First-principles data

## ordered CdSe0.5Te0.5 (R-3m, rhombohedral)
DFT-PBEsol results
density of states within about 0.2 eV of the Fermi level: 0.333 states/eV per atom
mean Fermi velocity: 4.742 10⁵ m/s

## As2Ga5InP4 (Cm, monoclinic)
DFT-PBEsol results
hole mass (harmonic mean over directions): 0.162 m_e

## TlNaI2 (P4/mmm)
r2SCAN+rVV10 results
hole mass (harmonic mean over directions): 0.578 m_e

## Ga2O6ScY (R3, rhombohedral), at the lattice parameters of YScAl2O6
DFT (LDA) results
mean electron mass: 0.42 m_e

## HfO6PbSrZr (I-4, tetragonal), at the lattice parameters of SrPbZrTiO6
DFT-PBE results
mean distance to the nearest neighbour: 2.156 Å
mean distance from the Hf site to its 6 nearest neighbours: 2.057 Å

## O3TiZn (C2/m, monoclinic)
PBE+D3(BJ) results
volume: 11.5 Å³/atom

## Cd3PbSeTe4Zn (C222, orthorhombic)
DFT-PBE results
remark: doubtful: the gap is so narrow that the bands may be inverted
mean electron mass: 0.21 m_e

## CdCu2GeO4 (P-3m1, trigonal)
PBE+D3(BJ) results
density: 6.702 g/cm³
mean distance to the nearest neighbour: 2.074 Å
lattice constant a: 3.070 Å
lattice constant c: 11.42 Å